Simulation summary

4H-silicon carbide, Ag at the Si position (Ag$_{\mathrm{Si}}$), hexagonal Si position in the 4H lattice, charge q = -1, 2 unpaired e⁻ by HSE06 hybrid DFT (remark: rough, as its electronic state depends on the k-points) -> d(Ag–C) to the closest C atom 2.12 Å, Ag–C distance (2nd to 4th nearest C atoms) 2.13 Å